Calculated properties

compound & case & functional & remark & result \\
\hline
the aqueous equilibrium [Ge(C2H4NO2)(OH)4]⁻ + C2H5NO2 ⇌ [Ge(C2H4NO2)2(OH)3]⁻ + H2O & ligand, in any protonation state: glycinate & ωB97M-V/SMD//B3LYP-D4 with 12 explicit outer waters & not checked against measurements, and ωB97M-V/SMD's mean absolute error on binding constants is 2.5 log units & log Keq at 25 °C -3.2; standard Gibbs energy of reaction (ΔrG°) at 25 °C 18.1 kJ/mol \\
aqueous conversion of [Mo(OH)₄(H₂O)₂] and H₄SiO₄ into [Mo(H₃SiO₄)(OH)₃(H₂O)] with elimination of 2 H₂O & ligand, in any protonation state: silicate & PBE0-D3(BJ)/SMD//B3LYP-D4 with no outer waters & not checked against measurements, and ωB97M-V/SMD's mean absolute error on binding constants is 9.3 log units & log Keq at 25 °C 5.0 \\
aqueous ligand substitution [ReO₃(OH)(H₂O)] + C₄H₆O₆ → [ReO₃(C₄H₅O₆)(H₂O)] + H₂O & ligand, in any protonation state: L-tartrate & r²SCAN-D4/SMD//B3LYP-D4 with 12 explicit outer waters & not checked against measurements, and ωB97M-V/SMD's mean absolute error on binding constants is 2.5 log units; a species may have a lower form & log Keq at 25 °C 4.8 \\
the aqueous equilibrium [Zr(OH)2(H2O)6]²⁺ + C7H6O3 ⇌ [Zr(C7H4O3)(H2O)6]²⁺ + 2 H2O & ligand, in any protonation state: salicylate & r²SCAN-D4/SMD//B3LYP-D4 with no outer waters & not checked against measurements, and ωB97M-V/SMD's mean absolute error on binding constants is 9.3 log units & log Keq at 25 °C 3.5 \\
the aqueous equilibrium [NbO(C2O4)(OH)(H2O)2] + C2H2O4 ⇌ [NbO(C2HO4)(C2O4)(H2O)2] + H2O & ligand, in any protonation state: oxalate & ωB97M-V/SMD//B3LYP-D4 with no outer waters & not checked against measurements, and ωB97M-V/SMD's mean absolute error on binding constants is 9.3 log units & log Keq at 25 °C 0.4; standard Gibbs energy of reaction (ΔrG°) at 25 °C -2.3 kJ/mol \\
the aqueous equilibrium [B(C2H3O2)(OH)2] + C2H4O2 ⇌ [B(C2H3O2)2(OH)(H2O)] & ligand, in any protonation state: acetate & DLPNO-CCSD(T)/CBS//B3LYP-D4 plus ωB97M-V/SMD solvation with no outer waters & not checked against measurements, and ωB97M-V/SMD's mean absolute error on binding constants is 9.3 log units & log Keq at 25 °C -7.7 \\
aqueous-phase ligand substitution step [Hf(OH)₆]²⁻ + C₆H₆O ⇄ [Hf(C₆H₅O)(OH)₅]²⁻ + H₂O & ligand, in any protonation state: phenolate & LC-ωPBE-D3(BJ)/SMD//B3LYP-D4 with no outer waters & not checked against measurements, and ωB97M-V/SMD's mean absolute error on binding constants is 9.3 log units & log Keq at 25 °C 2.8 \\
the aqueous equilibrium [TaO(OH)4(H2O)]⁻ + C2H6O2 ⇌ [Ta(C2H4O2)(OH)4]⁻ + 2 H2O & ligand, in any protonation state: ethylene glycol & ωB97M-V/SMD//B3LYP-D4 with 12 explicit outer waters plus a DLPNO-CCSD(T) correction found without them & not checked against measurements, and ωB97M-V/SMD's mean absolute error on binding constants is 2.5 log units & log Keq at 25 °C 2.6 \\
aqueous conversion of [WO(OH)₃(H₂O)₂] and C₃H₄O₄ into [WO(C₃H₂O₄)(OH)(H₂O)₂] with elimination of 2 H₂O & ligand, in any protonation state: malonate & r²SCAN-D4/SMD//B3LYP-D4 with 12 explicit outer waters & not checked against measurements, and ωB97M-V/SMD's mean absolute error on binding constants is 2.5 log units & log Keq at 25 °C 5.0 \\
aqueous conversion of [Zr(OH)₄(H₂O)₂] and C₆H₁₃NO₄ into [Zr(C₆H₁₀NO₄)(OH)(H₂O)₂] with elimination of 3 H₂O & ligand, in any protonation state: bicinate & ωB97M-V/C-PCM//B3LYP-D4 with no outer waters & not checked against measurements, and ωB97M-V/SMD's mean absolute error on binding constants is 9.3 log units & log Keq at 25 °C 10.9 \\
aqueous conversion of [Zr(OH)₄(H₂O)₂] and C₄H₇NO₄ into [Zr(C₄H₅NO₄)(OH)₂(H₂O)₂] with elimination of 2 H₂O & ligand, in any protonation state: iminodiacetate & PBE0-D3(BJ)/SMD//B3LYP-D4 with no outer waters & not checked against measurements, and ωB97M-V/SMD's mean absolute error on binding constants is 9.3 log units & log Keq at 25 °C 14.6 \\
the aqueous equilibrium [MoO(OH)3(H2O)] + C3H4O4 ⇌ [MoO(C3H2O4)(OH)(H2O)2] + H2O & ligand, in any protonation state: malonate & PBE0-D3(BJ)/SMD//B3LYP-D4 with no outer waters & not checked against measurements, and ωB97M-V/SMD's mean absolute error on binding constants is 9.3 log units & log Keq at 25 °C 4.3 \\